Computed values

TiN(100) (clean surface), reaction LaCp3 → La(C5H5)2* + C5H5* (LaCp3 = tris(cyclopentadienyl)lanthanum), surface cell area 1.16 nm², p = 10 Pa / transition-state theory on rev-vdW-DF2//r2SCAN+rVV10 (remark: this method missed its lab check on sticking probabilities; crowded by its periodic images; the path was followed in a higher electronic state; the product can fall back, so it assumes a further step that takes 1 s; with estimated vibrations) / log10 of the net turnover frequency in s⁻¹ at 150 °C, neglecting competing reactions: -5.1 / log10 of the net turnover frequency in s⁻¹ at 250 °C, neglecting competing reactions: -6.9 / log10 of the net turnover frequency in s⁻¹ at 350 °C, neglecting competing reactions: -8.0 / log10 of the net turnover frequency in s⁻¹ at 450 °C, neglecting competing reactions: -8.8
amorphous SiO2 with 4.1 OH per nm², reaction O-H* + Ru(acac)2(CO)2 → O-Ru(acac)(CO)2* + Hacac (Ru(acac)2(CO)2 = bis(acetylacetonato)dicarbonylruthenium) at a full inhibitor layer of bis(dimethylamino)dimethylsilane (bound by SiMe2(NMe2)2 + H* → SiC4H12N* + C2H7N; 2.1 per nm²), 1.45 nm² cell, gas at 10 Pa / transition-state theory on HSE06-D3(BJ)//r2SCAN+rVV10 (remark: not checked against measurements; one patch of a glass that a learned potential made; the slab has a lower form; with estimated vibrations) / Ea for desorption of the gaseous product (Arrhenius, 250 °C): 0.81 eV / 250 °C desorption rate constant of the gaseous product, as log10(k/s⁻¹): 11.1